Computed values

trigonal SrZn₂As₂(101̄1)/tetragonal BaTiO₃(100) heterointerface by r2SCAN+rVV10 with HSE06 band edges → valence band step from BaTiO₃ to SrZn₂As₂ 3.29 eV, conduction band step from BaTiO₃ to SrZn₂As₂ 1.09 eV
cubic AgCl(100)/orthorhombic CaZrO₃(010) heterointerface by r2SCAN+rVV10 with HSE06 band edges → valence band step from CaZrO₃ to AgCl 1.23 eV, conduction band step from CaZrO₃ to AgCl -2.05 eV
SiO₂(100) (P4₁2₁2)/orthorhombic La₃TaO₇(110) heterointerface by r2SCAN+rVV10 with HSE06 band edges → valence band step from La₃TaO₇ to SiO₂ -1.78 eV, conduction band step from La₃TaO₇ to SiO₂ 0.848 eV
cubic Xe(111)/hexagonal BN(0001) heterointerface by r2SCAN+rVV10 with HSE06 band edges → valence band step from BN to Xe -1.32 eV, conduction band step from BN to Xe 0.134 eV
Fm-3m KI(110) on R-3m KNdTe2(10-14) by r2SCAN+rVV10 with HSE06 band edges (remark: 4f levels left out) → valence band step from KNdTe₂ to KI -1.66 eV, conduction band step from KNdTe₂ to KI 1.46 eV
P63mc CdBr2(0001) [4H polytype] on P-3m1 La2O3(0001) by r2SCAN+rVV10 with HSE06 band edges → valence band step from La₂O₃ to CdBr₂ -1.79 eV, conduction band step from La₂O₃ to CdBr₂ -3.18 eV
cubic LiBr(100)/tetragonal Ga₂AsP(100) [zincblende (110)] heterointerface, fit 2 by r2SCAN+rVV10 with HSE06 band edges → valence band step from Ga₂AsP to LiBr -2.47 eV, conduction band step from Ga₂AsP to LiBr 1.90 eV
Fm-3m RbBr(110) on F-43m ZnTe(110) by r2SCAN+rVV10 with HSE06 band edges → valence band step from ZnTe to RbBr -2.14 eV, conduction band step from ZnTe to RbBr 1.19 eV
R-3c GaBO3(10-14) on Pbam PbZrO3(100) by r2SCAN+rVV10 with HSE06 band edges → valence band step from PbZrO₃ to GaBO₃ -3.02 eV, conduction band step from PbZrO₃ to GaBO₃ -0.249 eV
tetragonal SnF₄(001)/cubic PbTiO₃(100) heterointerface by r2SCAN+rVV10 with HSE06 band edges → valence band step from PbTiO₃ to SnF₄ -5.65 eV, conduction band step from PbTiO₃ to SnF₄ -2.81 eV
tetragonal PbBrF(001)/tetragonal PrOBr(001) heterointerface by r2SCAN+rVV10 with HSE06 band edges (remark: 4f levels left out) → valence band step from PrOBr to PbBrF -0.0135 eV, conduction band step from PrOBr to PbBrF -2.13 eV
cubic LiF(100)/hexagonal WS₂(0001) heterointerface by r2SCAN+rVV10 with HSE06 band edges → valence band step from WS₂ to LiF -3.75 eV, conduction band step from WS₂ to LiF 6.59 eV